Crystal  Space group  Theory  Result
monoclinic Al1 O4 Ta1  P2/c  the study of doping limits (r2SCAN, against HSE06's band edges)  E_F − E_V at the p-type doping limit 1.88 eV; n-type dopability limit below the conduction-band minimum (CBM) 0.43 eV
monoclinic O7 Si2 Sr1 Zr1  P2₁/c  an estimate of Ce³⁺'s light (r2SCAN+U ΔSCF and a learned potential's force constants)  estimated Stokes shift of the Ce³⁺ emission 0.20 eV; estimated bandwidth of each component of the Ce³⁺ emission doublet at 300 K 182 meV